Computed values

compound, case, method, remark, result
amorphous indium gallium zinc oxide with an atomic ratio of In:Ga:Zn = 1:1:2, "In atom (with a share of the trapped electrons; neighbours O at 2.12, 2.20, 2.26, 2.28 and 2.32 Å; nearest metal Ga at 2.93 Å; 3.22 Å from the defect) at interstitial H (charge -1; as a hydroxyl; nearest metals Zn at 2.3 Å, In at 2.5 Å, In at 2.8 Å, Zn at 2.8 Å and Ga at 3.1 Å)", LAK ΔSCF on r²SCAN geometries, "not checked against measurements; a learned potential made the glass; it may ionize in a larger cell; metals trap two of the electrons, and in HSE06 such forms are almost never as stable as charge +1; includes a lasting rearrangement of the glass; without the cell's charged background, about 0.2 eV higher per unit of positive charge", In 3d BE shift vs. mean In BE of the defect-free film -0.80 eV
amorphous indium gallium zinc oxide with an atomic ratio of In:Ga:Zn = 5:1:6, "In atom (with a share of the trapped electrons; neighbours O at 2.12, 2.13 and 2.28 Å; nearest metal Zn at 2.59 Å; 2.67 Å from the defect) at interstitial H (charge -1; as a hydroxyl; nearest metals In at 2.6 Å, Zn at 2.6 Å, In at 2.7 Å, Zn at 2.7 Å and In at 2.8 Å)", r²SCAN ΔSCF, "not checked against measurements; a learned potential made the glass; the structure isn't a minimum in HSE06; it may ionize in a larger cell; metals trap two of the electrons, and in HSE06 such forms are almost never as stable as charge +1; without the cell's charged background, about 0.2 eV higher per unit of positive charge", In 3d BE shift vs. mean In BE of the defect-free film -0.35 eV
a-InGaZnO4 (cooling rate 3 K/ps), "In atom (neighbours O at 1.98, 2.05, 2.06, 2.25 and 2.32 Å; nearest metal Zn at 2.91 Å), defect-free, quenched sample 3", HSE06 ΔSCF on r²SCAN geometries, not checked against measurements; a learned potential made the glass, In 3d BE shift vs. mean In BE of the defect-free film -0.32 eV
amorphous indium gallium zinc oxide with an atomic ratio of In:Ga:Zn = 2:1:1, "In atom (with a share of the trapped electrons; neighbours O at 2.15, 2.19, 2.23, 2.36 and 2.64 Å; nearest metal In at 3.07 Å; 3.87 Å from the defect) at interstitial H (charge -1; as a hydroxyl; nearest metals Ga at 2.5 Å, Ga at 2.6 Å, In at 2.8 Å, Ga at 3.1 Å and Ga at 3.1 Å)", r²SCAN ΔSCF, "not checked against measurements; a learned potential made the glass; it may ionize in a larger cell; metals trap two of the electrons, and in HSE06 such forms are almost never as stable as charge +1; includes a lasting rearrangement of the glass; without the cell's charged background, about 0.2 eV higher per unit of positive charge", In 3d BE shift vs. mean In BE of the defect-free film -0.44 eV
non-crystalline In-Ga oxide of metal composition In:Ga = 1:1, "In atom (with a share of the trapped electrons; neighbours O at 2.12, 2.14 and 2.16 Å; H at 2.11 Å; nearest metal In at 2.83 Å; 2.11 Å from the defect) at an O vacancy holding one H (charge -1; as H on metal; the missing O was bonded to 2 In and 1 Ga; nearest metals Ga at 1.7 Å, In at 2.3 Å, In at 2.4 Å, Ga at 3.1 Å and In at 3.2 Å)", HSE06 ΔSCF on r²SCAN geometries, "not checked against measurements; a learned potential made the glass; metals trap two of the electrons, and in HSE06 such forms are almost never as stable as charge +1; without the cell's charged background, about 0.2 eV higher per unit of positive charge", In 3d BE shift vs. mean In BE of the defect-free film -0.17 eV
non-crystalline In-Zn oxide of metal composition In:Zn = 1:1, nearest metal to an H on metal at an O vacancy holding one H (charge +1), r²SCAN ΔSCF, "not checked against measurements; a learned potential made the glass; without the cell's charged background, about 0.2 eV higher per unit of positive charge; some sites include a lasting rearrangement of the glass", "In 3d binding energy minus its mean value in the defect-free film (averaged over 6 In sites) 0.17 eV; minimum In 3d core-level binding-energy shift over 6 In sites (relative to the In mean in the defect-free film) -0.10 eV; highest In 3d core-level shift among 6 In sites, relative to the mean In 3d binding energy of the defect-free film 0.64 eV; Zn 2p binding energy minus its mean value in the defect-free film (averaged over 6 Zn sites) 0.28 eV; minimum Zn 2p core-level binding-energy shift over 6 Zn sites (relative to the Zn mean in the defect-free film) 0.10 eV; highest Zn 2p core-level shift among 6 Zn sites, relative to the mean Zn 2p binding energy of the defect-free film 0.46 eV"
amorphous In2O3, "In atom (neighbours O at 2.03, 2.10, 2.16, 2.20 and 2.25 Å; nearest metal In at 3.32 Å; 2.56 Å from the defect) at interstitial H (charge +1; as a hydroxyl; nearest metals In at 2.6 Å, In at 2.7 Å, In at 2.8 Å, In at 2.9 Å and In at 3.1 Å)", HSE06 ΔSCF on r²SCAN geometries, "not checked against measurements; a learned potential made the glass; without the cell's charged background, about 0.2 eV higher per unit of positive charge", In 3d BE shift vs. mean In BE of the defect-free film 0.40 eV
amorphous indium gallium zinc oxide with an atomic ratio of In:Ga:Zn = 2:1:2, "In atom (neighbours O at 2.14, 2.16, 2.16, 2.23 and 2.27 Å; H at 1.92 Å; nearest metal Zn at 3.08 Å; 1.92 Å from the defect) at an O vacancy holding one H (charge -1; as H on metal; the missing O was bonded to 2 In and 2 Zn; nearest metals Zn at 2.0 Å, In at 2.1 Å, In at 2.3 Å, Zn at 2.4 Å and Ga at 2.7 Å)", LAK ΔSCF on r²SCAN geometries, "not checked against measurements; a learned potential made the glass; it may ionize in a larger cell; metals trap two of the electrons, and in HSE06 such forms are almost never as stable as charge +1; without the cell's charged background, about 0.2 eV higher per unit of positive charge", In 3d BE shift vs. mean In BE of the defect-free film 0.21 eV